| crystal | symmetry | system | method | work function [eV] |
|---|---|---|---|---|
| YAuGe | P63mc | (11-20) surface, 4.4 Å film | GGA-PBEsol | 4.12 |
| Pd2Pt(001) slab | #139 | thickness t = 17.8 Å | GGA-PBEsol | 5.18 |